{"compound": "C4CoSc3", "space_group": "Immm", "system": "(001) surface", "method": "r2SCAN meta-GGA", "surface energy γ [J m-2]": 1.96}